- SrMg2In2 in I4/mmm: r²SCAN+rVV10 width of the hyperbolic range of photon energy 0.00 eV, chroma C* 15, lightness L* 82, redness a* 0.00, yellowness b* 15, least plasma energy over polarisations 4.92 eV
- Ra2Pd2Ag in Immm: DFT-r2SCAN energy above competing phases 28 meV/atom, states at Fermi level 0.36 per eV per atom
- PdSeS in Cc: DFT-r2SCAN static dielectric constant 21.0
- InGa2AlSb4 in Pmn21: r²SCAN+rVV10 electron effective mass 0.15 m_e
- AgAuS in C2/m: DFT-r2SCAN density 9.02 g/cm³, energy above competing phases -2 meV/atom, cohesive energy 3.22 eV/atom [lab value: AgAuS (petrovskaite): density = 9.44 g/cm³ (X-ray density)]
- BaMgSn in P4/nmm: DFT-r2SCAN density 4.67 g/cm³, energy above competing phases -89 meV/atom, cohesive energy 3.03 eV/atom, states at Fermi level 0.09 per eV per atom
- RbCu2S2 in Pnnm: rev-vdW-DF2 volume 24.9 Å³/atom
- RhHg2 in I4/mmm: linear response in PBEsol electron-phonon coupling λ 0.24
- CaPbTe2 in P4/mmm: r²SCAN+rVV10 static dielectric constant 60.1
- LiBC2 in Cmcm: DFT-HSE06 computed band gap 0.35 eV
- Li4RuRhSi3 in Imm2: DFT-r2SCAN formation energy -0.28 eV/atom
- CuSeS in P2_13: DFT-r2SCAN computed band gap 0.00 eV [lab value: CuSeS (phase not stated): band gap = 0 eV (a metal, no gap)]